| Formula | Space group | Functional | Remark | CBM effective mass [m_e] |
|---|---|---|---|---|
| InAu2AsSe4 | P1 | DFT-r2SCAN | - | 0.54 |
| BaCaTiSnO₆ | F4̄3m, #216 | WC | doubtful | 3.04 |
| NaBiF4 | I41/amd | DFT-HSE06 | - | 1.05 |
| HgTlInSnI₄ | Cm, #8 | DFT-r2SCAN | - | 0.32 |
| MgB₂O₄ | C2/c, #15 | DFT-PBEsol | - | 0.56 |
| Cs₂SN₂ | R3̄m, #166 | AM05 | - | 1.18 |
| InMnGaF6 | P312 | AM05 | - | 0.54 |
| LaAg₄In | F4̄3m, #216 | DFT-HSE06 | doubtful: the gap is so narrow that the bands may be inverted | 0.10 |
| NaHgPS4 | I-4 | r2SCAN+SOC | - | 0.49 |
| MgPbZnSe₃ | P3m1, #156 | BLYP | doubtful | 0.25 |
| Na₂HfBr₆ | C2/m, #12 | GAM | doubtful | 1.78 |
| Hf₂Ni₂AlSb | I4̄2d, #122 | DFT-r2SCAN | - | 0.57 |
| ordered MoS₀.₅SeTe₀.₅ | R3m, #160 | rVV10 | - | 0.71 |
| MgAg₂GeS₄ | I4̄, #82 | DFT-r2SCAN | - | 0.22 |
| ZnIn4P4Se | R3m | r2SCAN+rVV10 | - | 0.09 |
| Ca2BN2Cl | R-3m | MS-B86bl | - | 0.46 |
| Li₄CaP₂ | R3̄m, #166 | DFT-r2SCAN | - | 0.45 |
| AgGaGeSeS₃ | P1, #1 | DFT (LDA) | - | 0.22 |
| Sr₂CdO₂ClBr | I4mm, #107 | PBEsol+U | - | 0.30 |
| Fr₂RbBiH₃F₃ | Fmm2, #42 | DFT-PBEsol | - | 0.98 |
| ordered Na₀.₂₅Li₀.₇₅HSe | C2, #5 | DFT-r2SCAN | - | 0.40 |
| Ba₃Sc₂Cu₂O₅S₂ | I4/mmm, #139 | vdW-DF-C09 | - | 0.44 |
| Cu2ZnTiS2Se2 | Fmm2 | DFT-PBEsol | - | 1.11 |
| Sb₃AsO₄F₄ | P1, #1 | HSE06+D3(BJ) | doubtful: it relaxed to a cell whose proportions differ from the given one's by over 8% | 1.08 |
| PtSO₄ | I4̄, #82 | DFT-r2SCAN | - | 3.63 |
| Cu₂Bi₂O₂SSe | P4mm, #99 | r2SCAN+D4 | - | 0.26 |
| SrAg₂Se₂ | P3̄m1, #164 | AK13 | - | 0.25 |
| MgGa2GeN4 | I-42m | DFT-PBEsol | - | 0.19 |
| ordered AlSiAs₀.₅P₀.₅ | Cm, #8 | r2SCAN+D3(BJ) | doubtful | 0.34 |
| ZnGa2O4 | Cmcm | DFT-PBEsol | - | 0.20 |
| K₂SF₆ | Fm3̄m, #225 | WC | - | 1.47 |
| CsKS | F4̄3m, #216 | PBEsol+SOC | - | 0.35 |